* MgZn4O5 (space group Immm): DFT-r2SCAN calculated bandgap energy 2.0 eV; vs measured: Zn0.8Mg0.2O (alloy, wurtzite, P63mc): optical gap 3.75 eV (film, 300 K, nominal composition, Mg fraction 0.1725 by EDX, Tauc plot of absorption)